DFT results

- Zn2NCl in R3m, rhombohedral: revTPSS (remark: doubtful: it includes the strain energy of another functional's geometry) heat of formation -0.21 eV atom⁻¹
- SrNi2As2 in I4/mmm, tetragonal: PBE heat of formation -0.66 eV atom⁻¹
- Ga4Al2As5P in P1, triclinic: MS2 (remark: doubtful: it includes the strain energy of another functional's geometry) heat of formation -0.43 eV atom⁻¹
- ordered GaTe0.5Se0.5 in R3m, rhombohedral, free-standing 2D crystal, layer number N = 1: PET-OMat-S (machine-learned potential) (remark: doubtful: it includes the strain energy of another functional's geometry) heat of formation -0.45 eV atom⁻¹
- Y2Al3GaN6 in P1, triclinic: PET-OMat-S (machine-learned potential) heat of formation -1.32 eV atom⁻¹
- Ta5AuS in F-43m, cubic: rev-vdW-DF2 (remark: doubtful: it includes the strain energy of another functional's geometry) heat of formation -0.39 eV atom⁻¹
- CaCu5-type LaCu5: PET-OMat-S (machine-learned potential) heat of formation -0.16 eV atom⁻¹ [expt.: formation enthalpy = -75.7 kJ/mol (298 K)]
- ordered Sn0.2Si0.3Ge0.5 in C2, monoclinic: PBEsol heat of formation 0.04 eV atom⁻¹